Simulation summary

HSE06 run on diamond cubic Si [Fd-3m], Se on Si's site next to a vacancy of Si, charge -1, spin 1/2, about Cs symmetry, nucleus: Se with 3 Si at 2.43 Å, part of the defect, 3.61 Å from the atom with the most spin (remark: sensitive to the k-mesh; rough, as it's sensitive to the k-mesh; the isotropic part lacks core polarization; in a test radical the isotropic part was over 25% off the all-electron value) finished: smallest-magnitude principal value of the ⁷⁷Se hyperfine tensor = -12.5 MHz, principal value of A(⁷⁷Se) of intermediate magnitude = -12.6 MHz, selenium-77 hyperfine interaction tensor eigenvalue with the largest absolute value = -14.0 MHz